Computed values

| formula | symmetry | functional | remark | result |
|---|---|---|---|---|
| GdPt3Si | P4mm, #99 | PBE | - | maximum magnetic moment on an individual atom 6.93 μB; magnetization 0.00 T; magnitude of the spin polarisation of the Fermi-level density of states 0.0 %; ferromagnetic stabilization energy relative to the lowest competing magnetic order -3 meV per magnetic atom |
| LiCrCl2F | Pmmm, #47 | r2SCAN+U | - | maximum magnetic moment on an individual atom 3.48 μB; magnetization 0.00 T; ferromagnetic stabilization energy relative to the lowest competing magnetic order -52 meV per magnetic atom |
| GdBeGe | P-6m2 | r2SCAN | - | maximum magnetic moment on an individual atom 7.22 μB; magnetization 1.59 T; magnitude of the spin polarisation of the Fermi-level density of states 38 %; ferromagnetic stabilization energy relative to the lowest competing magnetic order 18 meV per magnetic atom |
| PbVO3 | Pnma, #62 | r2SCAN+U | - | maximum magnetic moment on an individual atom 0.79 μB; magnetization 0.00 T; ferromagnetic stabilization energy relative to the lowest competing magnetic order -33 meV per magnetic atom |
| Y3Mn4ZnAl | C2/m | r2SCAN+rVV10 | - | maximum magnetic moment on an individual atom 3.87 μB; magnetization 0.00 T; magnitude of the spin polarisation of the Fermi-level density of states 0.0 %; ferromagnetic stabilization energy relative to the lowest competing magnetic order -111 meV per magnetic atom |
| LiCr5Se8 | C2/m, #12 | r2SCAN | - | maximum magnetic moment on an individual atom 2.98 μB; magnetization 0.61 T; ferromagnetic stabilization energy relative to the lowest competing magnetic order 11 meV per magnetic atom |
| TiVO4 | Cm, #8 | r2SCAN+rVV10 | - | maximum magnetic moment on an individual atom 0.73 μB; magnetization 0.17 T; ferromagnetic stabilization energy relative to the lowest competing magnetic order 11 meV per magnetic atom |
| HfFe4As2 | P42/mnm, #136 | r2SCAN | - | maximum magnetic moment on an individual atom 2.59 μB; magnetization 1.16 T; magnitude of the spin polarisation of the Fermi-level density of states 58 %; ferromagnetic stabilization energy relative to the lowest competing magnetic order 57 meV per magnetic atom |
| Li2FeCl4 (dilithium iron tetrachloride) | Cmmm, #65 | r2SCAN | - | maximum magnetic moment on an individual atom 3.53 μB; magnetization 0.00 T; ferromagnetic stabilization energy relative to the lowest competing magnetic order -78 meV per magnetic atom |
| CuTaF8 | C2/m, #12 | r2SCAN | the magnetic order is undecided | maximum magnetic moment on an individual atom 1.03 μB; magnetization 0.18 T; ferromagnetic stabilization energy relative to the lowest competing magnetic order 3 meV per magnetic atom |
| Sc5As3P | P63/mcm, #193 | r2SCAN | the magnetic order is undecided | maximum magnetic moment on an individual atom 0.27 μB; magnetization 0.10 T; magnitude of the spin polarisation of the Fermi-level density of states 9 %; ferromagnetic stabilization energy relative to the lowest competing magnetic order 2 meV per magnetic atom |
| FeCr2O8 | C2/m, #12 | r2SCAN+U | - | maximum magnetic moment on an individual atom 3.44 μB; magnetization 0.00 T; ferromagnetic stabilization energy relative to the lowest competing magnetic order -10 meV per magnetic atom |